Simulation summary

We ran transition-state theory on HSE06-D3(BJ)//r²SCAN+rVV10 on the reaction O-H* + Hf(NMe2)4 → O-Hf(NMe2)3* + HNMe2 (Hf(NMe2)4 = tetrakis(dimethylamido)hafnium) at a full inhibitor layer of benzoic acid (bound by PhCOOH + OH* → C7H5O2* + H2O; 5.0 per nm²) on amorphous HfO2 film surface with an areal OH density of 6.7/nm² (1.19 nm² slab cell, gas phase at 10 Pa) (remark: not checked against measurements; from a constrained structure, not a true saddle; one patch of a glass that a learned potential made; the final products' energy is unknown; with estimated vibrations) and found that its lg(r_net / s⁻¹) per site, competing pathways excluded, T = 150 °C is -107.2, its lg(r_net / s⁻¹) per site, competing pathways excluded, T = 250 °C is -87.8 and its lg(r_net / s⁻¹) per site, competing pathways excluded, T = 350 °C is -74.5.